DFT results

Task: estimate the LDA result for Na2ZnSiSe4 (I-4, no. 82).
Answer: effective mass of electrons 0.20 m0

Task: estimate the HSE06 result for the (110) surface of LaYAgCu (F-43m) (12.7 Å film) (remark: doubtful: it includes the strain energy of another functional's geometry).
Answer: surface energy σ 0.92 J m⁻²

Q: What does HSE06 give for a (110) slab of YZr2Ga (about 8 Å thick, orientation given in the ordered crystal's axes, with titanium in place of the outermost zirconium)?
A: The calculated electronic band gap is 0.00 eV.

Q: What does LDA give for a neutral Ca interstitial in Ca3Pd2In3Ge (P31m, no. 157) (simulation box of 27 atoms)?
A: The mean density of states in a window of roughly ±0.4 eV centred on E_F is 0.430 states/eV per atom.

Q: What does r2SCAN give for a 2D sheet of PbZnTe2 (P3m1, no. 156) (1L) (remark: doubtful)?
A: The E_vac − E_VBM is 5.77 eV.

Task: estimate the LDA result for the (11-20) surface of Pb5Se2Te3 (R-3m, no. 166) (d_slab = 8.9 Å).
Answer: CBM depth below vacuum 4.08 eV

Task: estimate the LDA result for the (001) surface of UPt (Cmcm, no. 63) (d_slab = 9.9 Å).
Answer: surface energy σ 1.85 J m⁻²

Q: What does HSE06 give for a neutral Al vacancy (site 3 of 6) in ScInAl6N8 (P3m1, no. 156) (simulation box of 48 atoms)?
A: The calculated widest DOS gap near the Fermi level E_F is 0.774 eV, the calculated energy of the lowest unoccupied state relative to the highest occupied state is 0.416 eV, the total spin moment per cell is 3 Bohr magnetons and the largest atomic spin magnetic moment is 0.513 Bohr magnetons.